DFT results

[r²SCAN] WGe2SiO8 (Immm): DOS within ~0.4 eV of EF = 0.185 states/eV per atom
[r²SCAN] ordered Sn0.375Si0.125Ge0.5 (#215), point defect P_Ge, 12.5% P: DOS within ~0.4 eV of EF = 0.167 states/eV per atom
[r²SCAN] Ru3RhAl4 (#229): DOS within ~0.4 eV of EF = 0.601 states/eV per atom
[r²SCAN] ordered Sn0.75Ge0.25TeSe, 2D sheet: DOS within ~0.4 eV of EF = 0.364 states/eV per atom
[vdW-DF-cx] Hf4ZrTi2IrSi8 (#6): DOS within ~0.4 eV of EF = 0.435 states/eV per atom
[r²SCAN] TiPtSe2Te2, 2D sheet: DOS within ~0.4 eV of EF = 0.362 states/eV per atom
[r²SCAN] Ag2CuSn (Pmm2), Au substituting for Ag (site 1 of 3), 25% Au: DOS within ~0.4 eV of EF = 0.271 states/eV per atom
[r²SCAN] MoSi4C5 (P3m1), neutral Si vacancy (site 1 of 4), 40-atom cell (remark: doubtful: the average over energy may be far from the value at the Fermi level itself, and can even change the other way): DOS within ~0.4 eV of EF = 0.195 states/eV per atom